Calculated properties

Crystal	Space group	Functional	Absolute value of the nuclear quadrupole coupling constant of indium [MHz]	Highest nuclear quadrupole resonance frequency of indium [MHz]
trigonal PdAuIn2	P-3m1	DFT (r2SCAN)	182	30.3